When a substitutional Pt impurity at the Pd site (site 2 of 3) in Ba<sub>2</sub>Pd<sub>4</sub>SnSb<sub>3</sub> (No. 21) (sublattice concentration 1/12) is calculated with r2SCAN, the substitution energy is 0.01 eV. We ran LDA on Cd substituting for In in InGa3P3Sb (Pm) (1 in 4) (remark: doubtful) and found that its substitution energy is 0.61 eV. We ran HSE06 on a substitutional Mn impurity at the Ga site in chalcopyrite CuGaTe<sub>2</sub> (sublattice concentration 1/10) (remark: doubtful: it includes the strain energy of another functional's geometry) and found that its substitution energy is 0.21 eV. We ran r2SCAN on a substitutional Zn impurity at the Pd site in Rh<sub>2</sub>Pd (No. 164) (sublattice concentration 1/9) and found that its substitution energy is -1.21 eV. When a substitutional Al impurity at the Ge site in GeSiO<sub>4</sub> (No. 82) (sublattice concentration 1/5) is calculated with r2SCAN, the substitution energy is -0.93 eV. When B substituting for As (6-fold site) in As2Se3 (C2/m) (1 in 12) is calculated with rVV10, the substitution energy is 0.96 eV. We ran HSE06 on a substitutional Sc impurity at the La site in LaAu<sub>5</sub> (No. 191) (sublattice concentration 1/6) (remark: doubtful: it includes the strain energy of another functional's geometry) and found that its substitution energy is 1.40 eV. When a substitutional In impurity at the Ga site in CaRh<sub>2</sub>GaSi (No. 107) (sublattice concentration 1/5) is calculated with SevenNet-0 (machine-learned potential), the substitution energy is 0.79 eV. When a substitutional Ge impurity at the S site (site 1 of 8) in AsS<sub>2</sub> (No. 4) (sublattice concentration 1/16) is calculated with r²SCAN+D3(BJ), the substitution energy is 1.93 eV. When Au_Pt in Ir1 La8 Pt2 Ru1 (P2/m) (1 out of 8) is calculated with PBEsol, the substitution energy is 1.04 eV. When a substitutional Au impurity at the Pt site in CoPtNiAl<sub>3</sub> (No. 123) (sublattice concentration 1/8) is calculated with r²SCAN+rVV10, the substitution energy is 1.47 eV. When Sc substituting for Hf (6-fold site) in Hf2Rh (Fd-3m) (1 in 16) is calculated with PBEsol, the substitution energy is -0.03 eV. We ran PET-OMAD-S (machine-learned potential) on a substitutional N impurity at the C site (site 2 of 2) in Hf<sub>4</sub>Ti<sub>2</sub>Al<sub>3</sub>C<sub>3</sub> (No. 15) (sublattice concentration 1/6) and found that its substitution energy is -2.10 eV. We ran HSE06 on a Cl-on-O substitution (site 1 of 4) in monazite-type lanthanum chromate(V) (1 out of 16) and found that its substitution energy is 1.19 eV. When a substitutional Ga impurity at the In site (7-fold site) in Pt<sub>3</sub>In<sub>4</sub> (No. 166) (sublattice concentration 1/16) is calculated with PBEsol, the substitution energy is -0.24 eV. We ran HSE06 on Bi substituting for Sb in Hf3Zr3AuSb2 (P31m) (1 in 6) and found that its substitution energy is 1.00 eV. When a substitutional F impurity at the N site (next to 4 Hf and 2 W) in HfW<sub>3</sub>N<sub>2</sub> (No. 99) (sublattice concentration 1/8) is calculated with HSE06, the substitution energy is 1.15 eV. We ran LDA on a substitutional Ag impurity at the Cd site in Cu<sub>2</sub>CdGeS<sub>3</sub>Se (No. 8) (sublattice concentration 1/4) (remark: doubtful: it includes the strain energy of another functional's geometry) and found that its substitution energy is 0.95 eV. We ran PBEsol on a substitutional Zn impurity at the As site in Pt<sub>5</sub>NiAs (No. 47) (sublattice concentration 1/4) and found that its substitution energy is 0.34 eV. We ran PBEsol on a substitutional Zn impurity at the In site in InAl<sub>4</sub>P<sub>2</sub>As<sub>3</sub> (No. 119) (sublattice concentration 1/5) and found that its substitution energy is 0.52 eV. We ran r²SCAN+D3(BJ)-ATM on Rh substituting for Si in SiC2N4 (Pn-3m) (1 in 8) and found that its substitution energy is 8.51 eV. When Se substituting for Te (site 8 of 8) in TiHf2NbTe8 (P1) (1 in 16) is calculated with SCAN+rVV10 (remark: doubtful: the cell isn't fully relaxed), the substitution energy is -0.80 eV. We ran PBEsol on a substitutional Zn impurity at the Ni site in shandite Ni<sub>3</sub>Pb<sub>2</sub>S<sub>2</sub> (sublattice concentration 1/12) (remark: doubtful) and found that its substitution energy is 0.64 eV. When a substitutional Zn impurity at the Pt site in ThPt<sub>4</sub>Ge<sub>12</sub> (No. 204) (sublattice concentration 1/8) is calculated with r²SCAN+SOC (remark: doubtful: it includes the strain energy of another functional's geometry), the substitution energy is 1.87 eV. When a substitutional Cd impurity at the Cu site in Y<sub>2</sub>CuTe (No. 11) (sublattice concentration 1/8) is calculated with PBEsol, the substitution energy is -0.10 eV. When a substitutional Sn impurity at the Al site (site 1 of 6) in RhCu<sub>3</sub>Al<sub>6</sub> (No. 156) (sublattice concentration 1/18) is calculated with LDA (remark: doubtful: it includes the strain energy of another functional's geometry), the substitution energy is 0.85 eV. When a substitutional Hg impurity at the Zn site in MgCdZn<sub>2</sub>S<sub>4</sub> (No. 121) (sublattice concentration 1/8) is calculated with SG4, the substitution energy is 1.25 eV. When a substitutional Ti impurity at the Sc site (11-fold site) in Sc<sub>4</sub>Pt<sub>2</sub>Zn (No. 166) (sublattice concentration 1/16) is calculated with r²SCAN+SOC, the substitution energy is 0.97 eV. We ran r2SCAN on a substitutional Se impurity at the Te site (4-fold site) in V<sub>4</sub>AgTe<sub>8</sub> (No. 119) (sublattice concentration 1/16) and found that its substitution energy is -0.33 eV. We ran r²SCAN+D3(BJ) on a substitutional P impurity at the O site in AgNCO (No. 11) (sublattice concentration 1/8) and found that its substitution energy is 1.52 eV. When a substitutional As impurity at the In site in CuAu-ordered CuInS<sub>2</sub> (sublattice concentration 1/8) is calculated with r²SCAN-L (remark: doubtful: it includes the strain energy of another functional's geometry), the substitution energy is 2.37 eV. We ran PBEsol on a substitutional Ca impurity at the Sr site in BaSr<sub>2</sub>Pd (No. 63) (sublattice concentration 1/12) and found that its substitution energy is -0.03 eV.